DFT-r2SCAN run on orthorhombic La5NiAu2 (space group Pbam, No. 55) finished: La–Ni nearest-neighbor distance = 2.70 angstrom, La–Au nearest-neighbor distance = 3.10 angstrom
DFT-r2SCAN run on monoclinic Sc6CS2 (space group P21/c, No. 14) finished: Fermi-level density of states = 0.78 per eV per atom